First-principles data

1. bare GaP(110), recoil ejection of P from the surface, kick along the outward normal to the P atom, which has 3 P-Ga bonds to the surface and lies 0.01 Å below the highest atom, 1.25 nm² cell at 0 K, one trajectory after a recoil of 8.15 eV: r2SCAN molecular dynamics force pulling the P back (at 7.69 fs) 2.92 eV/Å, force pulling the P back (at 16.18 fs) 4.02 eV/Å, force pulling the P back (at 24.52 fs) 3.38 eV/Å, force pulling the P back (at 36.72 fs) 1.85 eV/Å, force pulling the P back (at 51.26 fs) 1.24 eV/Å, force pulling the P back (at 70.74 fs) 0.55 eV/Å